First-principles data

| compound | case | method | remark | result |
|---|---|---|---|---|
| the reaction Nb(CH3)3Cl2* → Nb(CH3)2Cl2* + CH3* on Si-terminated NbSi2(10-12) precovered with 7.8 Cl per nm² | 1.53 nm² cell | RPBE//rev-vdW-DF2 | the layer has a lower arrangement that the search missed; the surface itself rearranges; any barrier to entering the layer is left out; DFT didn't follow the whole path | saddle-point energy with respect to the gaseous reactant 1.65 eV |
| splitting of N$_{2}$H$_{4}$* into 2 NH$_{2}$* on the rhodium (211) facet bearing an acetylacetonate (acac) adlayer of 1.7 ligands per nm² | 1.78 nm² cell, acac: acetylacetonate | RPBE//rev-vdW-DF2 | any barrier to entering the layer is left out | saddle-point energy with respect to the gaseous reactant -0.47 eV |
| the reaction SiCl4* → SiCl3* + Cl* on Co/Si-terminated CoSi(100) precovered with 0.6 iPr-dad per nm² | 1.56 nm² cell, iPr-dad: 1,4-diisopropyl-1,4-diazabutadiene | RPBE//rev-vdW-DF2 | any barrier to entering the layer is left out; DFT didn't follow the whole path | saddle-point energy with respect to the gaseous reactant 1.00 eV |
| the reaction MoOF4* → MoOF3* + F* on Mo(110) precovered with 10.7 O per nm² | 1.12 nm² cell | rev-vdW-DF2 | this method missed its lab check on clean surfaces' barriers; the layer has a lower arrangement that the search missed; the layer rearranges into a higher form than its reference, and a lower one may exist | saddle-point energy with respect to the gaseous reactant -1.25 eV; change in apparent activation energy relative to the clean surface, both measured from the gas phase 2.19 eV |